Simulation summary

Measurements on NaH (Fm-3m) find a cohesive energy of 91.7 kcal/mol (atomization energy per formula unit). When sodium hydride (R3m) is calculated with AFQMC, the cohesive energy (E_coh) is 1.988 eV/atom.
When NaBeAs (P6₃/mmc) is calculated with AFQMC, the cohesive energy (E_coh) is 3.028 eV/atom.
When K₂NaAgO₂ (P4̄m2) is calculated with AFQMC, the cohesive energy (E_coh) is 2.766 eV/atom.
We ran AFQMC on KCuC₂ (C2/m) and found that its cohesive energy (E_coh) is 4.676 eV/atom.
When calcium disulfide (Cmcm) is calculated with AFQMC, the cohesive energy (E_coh) is 4.066 eV/atom.
We ran AFQMC on cubic rubidium calcium chloride and found that its cohesive energy (E_coh) is 3.923 eV/atom.